First-principles data

DFT (LDA) run on hexagonal PtNbGe [P-6m2] (remark: doubtful: it includes the strain energy of another functional's geometry) finished: formation energy per atom = -0.5 eV atom⁻¹